Computed values

PBEsol run on InP: InP with 1 P, 1 Si, 1 Zn and 1 H added, and 2 In removed, structure 84cbf9 finished: E_rel (start = 0) = -0.50 eV
PBEsol run on Si: silicon with 3 As added and 2 Si removed, in charge state +2, structure df7f8a finished: E_rel (start = 0) = -0.68 eV
DFT (r2SCAN) run on HfO2: polar orthorhombic HfO2 with 1 C, 1 Ti and 1 H added, and 1 Hf removed, in charge state +1, structure 13159e finished: E_rel (start = 0) = -2.21 eV
PBEsol run on SiC: 4H-SiC with 1 O added, and 2 C and 1 Si removed, in charge state +2, structure 0a1fff finished: E_rel (start = 0) = -3.00 eV
PBEsol run on Al2O3: α-Al2O3 with 1 Hf and 1 Mg added, and 3 Al removed, in charge state −1, structure 934268 finished: E_rel (start = 0) = -0.23 eV
PBEsol run on GaN: GaN with 1 C and 3 F added, in charge state −1, structure 75c2be finished: E_rel (start = 0) = -2.36 eV
PBEsol run on MoS2: monolayer MoS2 with 3 Mo removed, structure 6df25c finished: E_rel (start = 0) = -0.10 eV
PBEsol run on WS2: monolayer WS2 with 1 S and 3 H added, structure da696d finished: E_rel (start = 0) = -2.53 eV
DFT (r2SCAN) run on Ge: germanium with 2 O and 1 Si added, structure c1a950 finished: E_rel (start = 0) = -2.18 eV
PBEsol run on SiO2: α-quartz with 1 B and 2 N added, and 1 O and 1 Si removed, structure 755a5a finished: E_rel (start = 0) = -0.28 eV
PBEsol run on Ru: the Ru(0001) surface with 1 C, 2 N and 2 H added, structure c755e9 finished: E_rel (start = 0) = -3.94 eV
DFT (r2SCAN) run on ZrO2: monoclinic ZrO2 with 2 H added, structure 0525fc finished: E_rel (start = 0) = -2.72 eV
PBEsol run on ML WSe₂ structure no. 215566 (atoms added: 2 O and 1 H, atoms removed: 1 Se) finished: E_rel (start = 0) = -0.23 eV
PBEsol run on InSe: monolayer InSe with 3 S added and 1 Se removed, structure 7a15b4 finished: E_rel (start = 0) = -1.82 eV